Simulation summary

| Compound | Symmetry | System | Method | Remark | Result |
|---|---|---|---|---|---|
| hafnium zirconate | Pc, No. 7 | N interstitial, overall spin moment 0 μB when the defect charge is +3, 1 μB when it is +2, metastable arrangement when it is +2 | DD-r2SCAN | the host also self-traps holes; such values missed their lab check | vertical photoionisation energy for hole release from charge state +3 5.85 eV |
| baddeleyite-type hafnium dioxide | - | Sc–W complex (Sc_Hf–W_Hf), charge 0, spin 1/2, about C1 symmetry, nucleus: W with 7 O at 1.90 to 2.22 Å, part of the defect and with the most spin | HSE | transition-metal guests' couplings missed their lab check; much of the isotropic part may be the PAW potential's error; the PAW potential made test molecules' isotropic parts too large; the orbital term is left out, and may be large; the isotropic part lacks core polarization; in a test radical the isotropic part was over 25% off the all-electron value | ¹⁸³W isotropic hyperfine coupling constant -173 MHz |
| hydroxylated α-Al₂O₃(1-102) surface with 4.1 terminal and 4.1 bridging OH groups per nm² | - | surface Al atom (bonded to 4 O, and to O of the adsorbate; 0.7 Å below the adsorbate-free surface's top heavy atom) beside intact adsorbed acetic acid, adsorption density 0.82 nm⁻² | HSE06 ΔSCF on r2SCAN+rVV10 geometries | a bond of the surface opens | Al 2p3/2 chemical shift referenced to the substrate's own Al 2p3/2 line 0.80 eV |
| low-density non-crystalline InGaZnO₄ (mass density 5.24 g/cm³) | - | O atom (neighbours Zn at 1.93 Å (which has 3 O), In at 2.11 Å (5 O), In at 2.14 Å (5 O); 3.42 Å from the defect) at an O vacancy (charge +2; the missing O was bonded to 2 Ga and 1 Zn; nearest metals Ga at 2.2 Å, Zn at 2.3 Å, Ga at 2.6 Å, Zn at 3.0 Å and Ga at 3.3 Å), 1 eV smearing, energy calibration from the experimental ZnO peak position | r2SCAN with a full core hole | not checked against measurements; a learned potential made the glass; the structure isn't a minimum in HSE06; includes a lasting rearrangement of the glass | X-ray absorption cross-section σ at O K-edge peak 1 of 4 0.88 Mb; O K-edge XANES peak height (absolute cross section, 2nd of 4 peaks) 0.58 Mb; maximum cross-section of the 3rd of 4 peaks in the O K-edge absorption spectrum 0.72 Mb; O K-edge NEXAFS peak height (absolute cross section, 4th of 4 peaks) 0.60 Mb |
| amorphous Ga₂O₃ (a-Ga₂O₃) | - | Ga atom (bonded to 4 O at 1.80 to 1.89 Å) (the lower in coupling of 2 such), melt-quench model no. 7, without defects | HSE06 on r2SCAN geometries | such values missed their lab check; a learned potential made the glass | ⁷¹Ga quadrupolar coupling constant C_Q -17.9 MHz |
| fragmentation of adsorbed Ni(PF₃)₄ into Ni(PF₃)₃ and PF₃ adspecies on Al-terminated NiAl(100) | - | - | r2SCAN+rVV10//rev-vdW-DF2 | this method puts whole depositions too far uphill | reaction energy with each species adsorbed separately -3.39 eV |
| hydroxyl-covered hexagonal La₂O₃(0001) bearing 10.0 OH groups per square nanometer | - | Ta atom (in C6H18N3Ta; bonded to 3 N, and to 3 O of the surface) of the adsorbed product of the step O-H* + O-Ta(NMe2)4* → (O)2Ta(NMe2)3* + HNMe2 (earlier: Ta(NMe2)5 binds at O-H and loses NMe2 as HNMe2), adsorption density 0.83 nm⁻² | r2SCAN on r2SCAN+rVV10 geometries | one of several forms of this termination; the surface is metastable, as it has a lower form; the product may have lower forms; a little less sure, as it converged slowly | Ta Bader charge (core-hole state, incl. hole charge) 2.53 e; adsorbate's uptake of Bader electrons in response to core ionisation (overstates the charge transfer) 0.53 |
| SiH₃Cl* → SiH₃* + Cl* on the Ni-terminated δ-Ni₂Si(100) surface (b < a < c setting) with 13.4 Si/nm² preadsorbed | - | slab area 1.05 × 10⁻¹⁴ cm² per cell | harmonic transition-state theory on r2SCAN+rVV10//rev-vdW-DF2 | the same calculation in rev-vdW-DF2 missed its lab check on clean surfaces' barriers | log10(kf/s⁻¹) at 200 °C 6.2; log10(kf/s⁻¹) at 300 °C 7.2; log10(kf/s⁻¹) at 400 °C 7.9; log10 γ at 300 °C, γ = reaction probability per gas-surface collision -4.5 |
| w-aluminium nitride | - | Pd replacing Al, charge -2, spin 1/2, about Cs symmetry, nucleus: N with 3 Al at 1.82 Å and 1 Pd at 2.15 Å, 2.15 Å from the atom with the most spin | HSE | - | ¹⁴N isotropic hyperfine coupling constant 13.7 MHz; axial part b of the ¹⁴N hyperfine interaction (A∥ = a_iso + 2b) 5.42 MHz; ¹⁴N quadrupole coupling constant e²qQ/h 1.43 MHz; ηQ 0.01; N↑ − N↓ in the atom's Voronoi cell 0.102 electrons; Ns↑ − Ns↓ in the atom's PAW sphere 0.006 electrons |
| gas-phase protonolysis TS for AlH(C₂H₅)₂ + H₂ → AlH₂(C₂H₅) + C₂H₆ | - | along the singlet reaction coordinate | ωB97X-D3(BJ) | - | incipient H–C bond distance 1.50 Å; Mayer bond order of the incipient H···C bond 0.27 |
| bare Si0.5Ge0.5(100), with buckled dimers (p(2×2)) | - | N atom (bonded to 2 C and Hf; one of 2 alike) of intact adsorbed Hf(NMe2)4, coverage 0.82 per nm² | PBEsol ΔSCF on r2SCAN+rVV10 geometries | not checked against measurements; one random arrangement of the alloy; a bond of the surface opens | N 1s binding energy shift relative to N bonded to 2 C and one Hf in gas-phase TDMAH -0.03 eV |
| α-cristobalite SiO₂(101) slab bearing 4.9 single silanols (≡Si-OH) per square nanometer of surface | - | band of the bend of OH bonded to Si (mixed with the Si-O stretch of OH bonded to Si; 2 modes per cell) at the reacting site before the step O-HfBr3* + NH3 → O-HfBr2(NH2)* + HBr (earlier: HfBr4 binds at O-H and loses Br as HBr), computational cell 1.6 nm² in area | rev-vdW-DF2 | such values missed their lab check in r2SCAN+rVV10 | intensity-weighted harmonic frequency ΣI_iω_i/ΣI_i 878 1/cm |
| As dangling bond (backed by two Ga and one Al) with S in place of the As near the interface of Al2O3 on As-terminated GaAs(001) | - | 1.0 Å from interface 2 on the GaAs side, bottom As-terminated GaAs(001) surface in contact with Al₂O₃ | HSE | one site in one model | net magnetic moment (spin only) in charge state +2 0.00 μ_B; shortest bond length of the S atom, to As, charge state +2 2.348 Å; Q(S) from IAO analysis, charge state +2 -0.17 e |
| zinc-blende GaAs | F-43m | Ga on As's site next to N on As's site, charge -2, Cs symmetry, local vibrational mode: the 2nd highest of 3 | r²SCAN | - | proportion of the vibrational mode's kinetic energy localised on the nitrogen of the defect 0.94; tilt of the defect N atom's oscillation direction away from ⟨110⟩ 0 deg |
| SiH2I2 adsorbed on Si-terminated NiSi2(111) precovered with 15.6 Ni per nm² | - | 1.15 nm² cell | rev-vdW-DF2 | this method missed its lab check on clean surfaces; an adsorbed state may be short-lived; it may split as it lands | ΔE_ads (negative for stable adsorption) -2.64 eV |
| decomposition of surface-bound CCCHCHO to surface-bound CHCHCC and oxygen adatom on Rh(100) | - | - | r2SCAN+rVV10//rev-vdW-DF2 | the same calculation in rev-vdW-DF2 missed its lab check | reaction barrier measured from the adsorbed reactant 1.25 eV |